Ni$_{3}$Sb$_{2}$ in Ibam (+2% isotropic strain within the (001) plane) was studied in HSE06, where its atomic volume equals 16 Å3/atom.
Si$_{2}$PN$_{3}$ in P2$_{1}$ (lattice parameters set to Ge$_{2}$PN$_{3}$ values) was studied in revTPSS, where its strong-absorption onset (α = 10 μm⁻¹) equals 2.456 eV, its reflectivity at 589 nm equals 29.23 %, its RI at 589 nm equals 3.352, its optical constant k at λ = 589 nm equals 0.082, its RI at 193 nm equals 2.404 and its optical constant k at λ = 193 nm equals 1.636.